{"formula": "InGa2As3", "sg": "P3m1, no. 156", "case": "neutral Ga antisite on the As site (Ga_As) (site 3 of 6), 36-atom supercell", "xc": "r2SCAN", "mean outward shift of the defect site's first shell of neighbours [Å]": -0.004, "largest shift of a host atom [Å]": 0.020}
{"formula": "ordered Al0.5Ga1.5BP3", "sg": "Pm, no. 6", "case": "neutral P antisite on the Ga site (P_Ga) (site 3 of 3), 24-atom supercell", "xc": "PBE", "mean outward shift of the defect site's first shell of neighbours [Å]": 0.008, "largest shift of a host atom [Å]": 0.318}
{"formula": "W2Cr2CN", "sg": "P4mm, no. 99", "case": "neutral W vacancy (V_W) (next to 4 C and 1 N), 24-atom supercell", "xc": "PBE", "mean outward shift of the defect site's first shell of neighbours [Å]": 0.015, "largest shift of a host atom [Å]": 0.134}
{"formula": "barium aluminum tantalate (Ba2AlTaO6)", "sg": "P4/mmm, no. 123", "case": "neutral Al vacancy (V_Al), 40-atom supercell", "xc": "PBEsol", "mean outward shift of the defect site's first shell of neighbours [Å]": 0.218, "largest shift of a host atom [Å]": 0.220}